First-principles data

r2SCAN+rVV10 run on CeZr6O14 (space group Pmm2) finished: bulk modulus = 189 GPa
DFT (r2SCAN) run on trigonal ZnGaPS (space group P3m1, No. 156) finished: bulk modulus = 82 GPa
DFT (r2SCAN) run on tetragonal ScTi₂Rh₂ (space group I4/mmm, No. 139) finished: bulk modulus = 140 GPa
DFT (r2SCAN) run on Mn3Ga2O8 (space group C2/m) finished: bulk modulus = 123 GPa
r2SCAN+rVV10 run on SmAg3Te3 (space group R-3) finished: bulk modulus = 43 GPa
DFT (r2SCAN) run on Ba4ZrNb9O18 (space group I4/mmm) finished: bulk modulus = 191 GPa
DFT (r2SCAN) run on trigonal Mn₅Al (space group P3̄m1, No. 164) finished: bulk modulus = 79 GPa
DFT (r2SCAN) run on MnNi7 (space group Fm-3m) finished: bulk modulus = 205 GPa
DFT (r2SCAN) run on monoclinic Bi₈NiAl₇(BO₃)₁₆ (space group C2, No. 5) finished: bulk modulus = 29 GPa
r2SCAN+rVV10 run on tetragonal Ba₃In₂O₆ (space group I4/mmm, No. 139) finished: bulk modulus = 104 GPa
DFT (r2SCAN) run on monoclinic Rb₂Ir₃O₈ (space group C2/m, No. 12) finished: bulk modulus = 73 GPa
r2SCAN+rVV10 run on famatinite-type In3GaAs4 (space group I-42m) finished: bulk modulus = 63 GPa